First-principles data

With r2SCAN+rVV10//rev-vdW-DF2, we obtain for the reaction RhF6* → RhF5* + F* on Rh(111) precovered with 7.9 CO per nm² (1.01 nm² cell) (remark: the same calculation in rev-vdW-DF2 missed its lab check on clean surfaces' barriers; the energy of spin polarization is rev-vdW-DF2's; the slab's lower magnetic state isn't used) a reaction barrier measured from the adsorbed reactant of 0.66 eV.
With r2SCAN ΔSCF on r2SCAN+rVV10 geometries, we obtain for a W atom (in F4HO2W; bonded to 4 F and O, and to O of the surface) of the adsorbed product of the step O-WF5* + H2O2 → O-WF4(OOH)* + HF (earlier: WF6 binds at O-H and loses F as HF) on (101)-oriented α-cristobalite SiO$_2$ with a single-silanol surface concentration of 4.9 × 10¹⁴ cm⁻² (at a coverage of 0.61/nm²) (remark: its lab check passed, but had no case like this; its calibration, in a metal, may not carry over; the product may have lower forms; less sure, as electrons probably drifted into a level that the hole pulls down; functionals disagree widely; less sure for a transition metal in a compound) an E$_B$(W 4f7/2) (adsorbate-free surface E$_{vac}$ = 0, calibrated to one experimental line) of 42.88 eV.
Calculations on an ordered monolayer of the carboxylic acid C7HF5O2 (R-COOH → RCOO* + H*, R = pentafluorophenyl, H* on a surface anion) on bare monoclinic HfO$_2$(001) substrate (coverage 2.53 molecules nm⁻², 2 per surface cell) with r2SCAN+rVV10 on rev-vdW-DF2 geometries (remark: this kind of calculation missed its lab check; such changes were mostly too negative; the surface may rebuild to a lower form; includes a rearrangement of the surface) yield a surface-dipole contribution to the work function change on coating (vacuum-level step, no band bending) of -0.91 eV.
Calculations on a pair made of a Sr atom occupying a Hf lattice site and a Ta atom occupying a Hf lattice site in ordered Hf$_{0.5}$Zr$_{0.5}$O$_2$ in Pc, no. 7 (polar orthorhombic phase, Hf and Zr in alternate (001) planes, charge 0, spin 1/2, about C1 symmetry, nucleus: O with 1 O at 2.08 Å, 2 Zr at 2.20 to 2.33 Å and 2 Hf at 2.21 to 2.24 Å, 2.08 Å from the atom with the most spin) with DD-PBE0 on HSE06 geometries (remark: this charge is never the stable one) yield a ¹⁷O hyperfine coupling (A$_{xx}$ + A$_{yy}$ + A$_{zz}$)/3 of -70.2 MHz, a ¹⁷O anisotropic HFCC A$_{aniso}$ (A∥ = A$_{iso}$ + 2A_aniso) of -59.2 MHz, an e²qQ/h for ¹⁷O of -5.46 MHz and a ∫(ρ↑ − ρ↓) dV over the atom's Voronoi cell of 0.359 electrons.